Computed values

orthorhombic AsI3Zn3 (Cmc21) by DFT (r2SCAN) → calculated electronic band gap 2.13 eV